The (110) surface plane of AgRh2Zn3 (P4/mmm) (8.6 Å film) was studied in HISS, where its E_vac − E_F equals 4.57 eV.
Within r2SCAN+rVV10, the (11-20) surface plane of C2N2NbTi3 (R3m) (6.1 Å film) is found to have an E_vac − E_F of 3.65 eV.
Within optB88-vdW, the (110) surface plane of AuCa2Pt (P4/mmm) (5.0 Å film) is found to have an E_vac − E_F of 3.00 eV.
Within r2SCAN, the (110) surface plane of In2MgRh3 (P4/mmm) (9.0 Å film) is found to have an E_vac − E_F of 4.43 eV.
Within optB86b-vdW, a 2D form of Nb2Te6Zr (C2/m) (2 layers) is found to have an E_vac − E_F of 4.95 eV.
Within LDA, the (10-10) surface of Sc2InN (P63/mmc) (5.6 Å film) is found to have an E_vac − E_F of 3.45 eV.
Within PBEsol, the (010) surface plane of InPt2Y (P21/m) (6.5 Å film) is found to have an E_vac − E_F of 4.08 eV.
Within HSE03, the (101) surface plane of Cu4Pd5 (I4/mmm) (10.1 Å film) is found to have an E_vac − E_F of 4.82 eV.
Within HSE06, the (100) surface plane of SnZr2 (P4/nmm) (4.1 Å film) (remark: doubtful) is found to have an E_vac − E_F of 3.64 eV.
Within r2SCAN+rVV10, the (100) surface plane of B2RuTi2 (P4/mbm) (8.7 Å film) is found to have an E_vac − E_F of 3.93 eV.
The (010) surface plane of Pd2Ta (Immm) (7.7 Å film) was studied in HISS, where its E_vac − E_F equals 4.45 eV.
Within PBEsol, the (100) surface plane of CuPtZr4 (I422) (10.0 Å film) is found to have an E_vac − E_F of 3.37 eV.